DFT results

At the r2SCAN+SOC level, a hafnium dopant on a scandium site (Hf_Sc) in NiAs-type ScTe (1 in every 24 substituted) (remark: doubtful: it includes the strain energy of another functional's geometry) shows a substitution energy of 1.8 eV.

At the GGA-PBEsol level, Ni substituting for Rh in BaRh2P2 (I4/mmm) (1 in 10) shows a substitution energy of 0.7 eV.

According to PET-OMAD-S (machine-learned potential), a magnesium dopant on an aluminum site (Mg_Al) (site 1 of 3) in Al5As4GaSb2 (P2, no. 3) (1 in every 10 substituted) has a substitution energy of 0.3 eV.

According to SevenNet-l3i5 (machine-learned potential), B substituting for C in SnSi4CGe4 (I-4m2) (1 in 5) has a substitution energy of -1.3 eV.

At the MACE-MPA-0 (machine-learned potential) level, an iridium dopant on a ruthenium site (Ir_Ru) in NiRuW2 (P4/mmm, no. 123) (1 in every 8 substituted) shows a substitution energy of -0.5 eV.

According to SevenNet-0+D3(BJ) (machine-learned potential), a chlorine dopant on a silicon site (Cl_Si) in C40 CrSi2 (P6222, no. 180) (1 in every 18 substituted) (remark: doubtful) has a substitution energy of 2.8 eV.

At the GGA-PBEsol level, a lanthanum dopant on a niobium site (La_Nb) in Nb3S4 (P63/m, no. 176) (1 in every 12 substituted) shows a substitution energy of -0.1 eV.

According to GGA-PBEsol, Mn substituting for Fe in Fe4Co5 (I4/mmm) (1 in 12) has a substitution energy of 0.3 eV.

At the MACE-MPA-0 (machine-learned potential) level, a tellurium dopant on a bromine site (Te_Br) in BrF2Na (P63/mmc, no. 194) (1 in every 8 substituted) (remark: doubtful: the cell's symmetry or starting geometry may have kept it from a lower structure) shows a substitution energy of 0.1 eV.

According to r²SCAN, a zinc dopant on a nickel site (Zn_Ni) in Cu2MoNi (P4mm, no. 99) (1 in every 8 substituted) has a substitution energy of -0.1 eV.

According to r²SCAN, a lead dopant on an indium site (Pb_In) (next to 3 Cu, 3 In and 8 Ni) in Cu3In4Ni5 (P3m1, no. 156) (1 in every 12 substituted) has a substitution energy of 1.1 eV.

According to r²SCAN, a gold dopant on a zinc site (Au_Zn) (site 2 of 2) in Rh3Zn (R-3m, no. 166) (1 in every 9 substituted) has a substitution energy of 1.4 eV.

At the HSE level, Cd substituting for Bi in Zr2BiAs (P63/mmc) (1 in 8) shows a substitution energy of 1.9 eV.

At the BEEF-vdW level, Sn substituting for Ni in NiTa2O6 (P42/mnm) (1 in 4) (remark: doubtful: it includes the strain energy of another functional's geometry) shows a substitution energy of 0.1 eV.

According to PET-OMat-S (machine-learned potential), a copper dopant on a platinum site (Cu_Pt) in BPt (R-3m, no. 166) (1 in every 14 substituted) has a substitution energy of 1.3 eV.

According to r²SCAN, a cobalt dopant on a copper site (Co_Cu) in Cu4Si4Y3 (C2/m, no. 12) (1 in every 12 substituted) (remark: doubtful) has a substitution energy of 0.2 eV.

According to PET-OMat-S (machine-learned potential), a calcium dopant on a lanthanum site (Ca_La) in orthorhombic perovskite GaLaO3 (1 in every 8 substituted) has a substitution energy of 2.7 eV.

At the PET-MAD-S 1.6 (machine-learned potential) level, a chlorine dopant on a tellurium site (Cl_Te) (5-fold site) in Sc3Te4 (Cmmm, no. 65) (1 in every 16 substituted) shows a substitution energy of -0.2 eV.

According to optPBE-vdW, a zirconium dopant on a hafnium site (Zr_Hf) (14-fold site) in Hf4O (Pm-3m, no. 221) (1 in every 32 substituted) (remark: doubtful: it includes the strain energy of another functional's geometry) has a substitution energy of -0.1 eV.

At the HSE level, a selenium dopant on a sulfur site (Se_S) (site 1 of 2) in Ge2PS3Sc6 (P-1, no. 2) (1 in every 9 substituted) (remark: doubtful: it includes the strain energy of another functional's geometry) shows a substitution energy of 0.4 eV.

At the r²SCAN level, Ga substituting for Si in LiNi2Si (Fm-3m) (1 in 8) shows a substitution energy of 0.7 eV.

At the GGA-PBEsol level, Zn substituting for Pd (11-fold site) in Ca2Pd6Ga (C2/m) (1 in 24) shows a substitution energy of -0.2 eV.

At the r²SCAN level, a tin dopant on a zirconium site (Sn_Zr) in N4TaTi2Zr (P2/m, no. 10) (1 in every 4 substituted) shows a substitution energy of 6.5 eV.

According to PET-OMat-S+D3(BJ) (machine-learned potential), a lead dopant on an aluminum site (Pb_Al) (site 1 of 2) in Al2CaO4 (P21/m, no. 11) (1 in every 8 substituted) has a substitution energy of 7.8 eV.